DFT (PBEsol) predicts that a (111) BaTiO3/BaZrO3 perovskite SL (bilayer period of 3 + 1 cation planes, mechanically free, symmetry P1) (remark: not checked against measurements; functionals give different space groups) has a lowest optical phonon frequency at q = 0 (40-atom cell, no non-analytic correction) of 87 cm⁻¹ and a maximum optical phonon frequency at Γ (40-atom cell, LO–TO splitting neglected) of 785 cm⁻¹.

DFT (PBEsol) gives anatase TiO2 with 1 Nd for Ti and 1 interstitial H in 16 formula units (lowest arrangement found, stress-free, space group Pm) (remark: not checked against measurements) a lowest optical phonon frequency at q = 0 (49-atom cell, no non-analytic correction) of 56 cm⁻¹ and a maximum optical phonon frequency at Γ (49-atom cell, LO–TO splitting neglected) of 3437 cm⁻¹.

DFT (PBEsol) predicts that rock-salt MgO with 4 Be for Mg in 16 formula units (one quasi-random cell, (001) film clamped to the lattice of NbN, space group P1) (remark: not checked against measurements; the rock-salt cell is far from its ideal form) has a lowest optical phonon frequency at q = 0 (32-atom cell, no non-analytic correction) of 90 cm⁻¹.

DFT (PBEsol) predicts that layered perovskite Sr5Ti4O13 (Ruddlesden-Popper type) with Zr occupying 1 of the Ti sites in every 2 formula units (cell and ions fully relaxed at 0 GPa, P1) (remark: not checked against measurements) has a lowest optical phonon frequency at q = 0 (44-atom cell, no non-analytic correction) of 31 cm⁻¹ and a maximum optical phonon frequency at Γ (44-atom cell, LO–TO splitting neglected) of 816 cm⁻¹.